DFT results

* Ba1 Ge1 Na2 Te4 (space group I-42m): r2SCAN+rVV10 formation enthalpy -1.00 eV/atom
* CaTeO3 (space group P21): r2SCAN formation enthalpy -2.12 eV/atom [lab value: CaTeO3 (phase not stated): formation enthalpy -2.328 eV/atom]
* MnIr5Zn3Sn (space group R3m): r2SCAN formation enthalpy -0.26 eV/atom
* Fe2 Mo1 O12 Sr5 (space group R3): r2SCAN+U formation enthalpy -2.48 eV/atom
* calcium chloride iodide (CaICl) (space group P2<sub>1</sub>/c): r2SCAN+rVV10 formation enthalpy -2.30 eV/atom
* Cu2 Hg1 S4 Si1 (space group I-42m): HSEsol formation enthalpy -0.56 eV/atom
* beta-SrBr2 (space group Fm-3m): r2SCAN formation enthalpy -2.41 eV/atom [lab value: SrBr2 (P4/n): formation enthalpy -715.9 kJ/mol (298 K)]
* As2 Cs1 Pt1 Rb1 (space group Cmcm): r2SCAN formation enthalpy -0.65 eV/atom
* Dy3 Pd2 Si3 (space group Cmcm): PBE formation enthalpy -0.95 eV/atom
* HfTa5Se3 (space group Pmmn): r2SCAN+rVV10 formation enthalpy -0.66 eV/atom
* CmF<sub>3</sub> (space group P6<sub>3</sub>/mmc): r2SCAN formation enthalpy -4.24 eV/atom
* Cl4 V1 Zn1 (space group Pmc2<sub>1</sub>): r2SCAN+U formation enthalpy -1.41 eV/atom
* CaSc2ThO6 (space group Pmc21): r2SCAN formation enthalpy -3.79 eV/atom
* Ag1 Cl6 Cs2 Ir1 (space group Fm-3m): PBE formation enthalpy -1.13 eV/atom
* Dy2 K1 Ni1 O5 (space group C2/m): r2SCAN+U formation enthalpy -2.77 eV/atom
* KAl(CO3)2 (space group R-3m), no spin: r2SCAN formation enthalpy -2.06 eV/atom
* Cl5 Fe2 O1 Rb1 (space group P-1): r2SCAN+U formation enthalpy -1.45 eV/atom
* ferrous hydroxychloride (Fe<sub>2</sub>(OH)<sub>3</sub>Cl) (space group P-1): r2SCAN formation enthalpy -1.16 eV/atom
* Bi2 Cd2 K1 (space group Pnma), ISPIN = 1: r2SCAN formation enthalpy -0.22 eV/atom
* Mo1 Nb1 Ti1 (space group P-3m1): r2SCAN formation enthalpy -0.04 eV/atom
* ThOs2 (space group Fd-3m): r2SCAN formation enthalpy -0.25 eV/atom
* Ba2IrO4 (space group I4/mmm): r2SCAN+rVV10 formation enthalpy -2.19 eV/atom
* Ru1 Te1 Zr1 (space group F-43m): r2SCAN formation enthalpy -0.83 eV/atom
* Lu2Mn7O10 (space group Cmc21): r2SCAN+U formation enthalpy -2.45 eV/atom
* MnO2 (space group P2/m): r2SCAN+U formation enthalpy -1.80 eV/atom [lab value: MnO2 (pyrolusite, P42/mnm): formation enthalpy -520.03 kJ/mol (298 K)]
* F4 Mn1 Sn1 (space group I4<sub>1</sub>md): r2SCAN+U+rVV10 formation enthalpy -2.57 eV/atom
* I6 Pb2 Pt1 (space group C2/m): r2SCAN+rVV10 formation enthalpy -0.53 eV/atom
* 2H delafossite silver indium oxide: r2SCAN formation enthalpy -1.24 eV/atom
* cobalt(II) iodide (CoI<sub>2</sub>) (space group Pna2<sub>1</sub>): r2SCAN+U+rVV10 formation enthalpy -0.27 eV/atom [lab value: CoI2 (P-3m1): formation enthalpy -0.306 eV/atom (298 K)]
* Co3 Fe1 (space group P6<sub>3</sub>/mmc): r2SCAN formation enthalpy 0.06 eV/atom
* Cs2BeCrCl6 (space group P-1): r2SCAN+rVV10 formation enthalpy -1.96 eV/atom
* LiTcO3 (space group R3c): r2SCAN formation enthalpy -1.81 eV/atom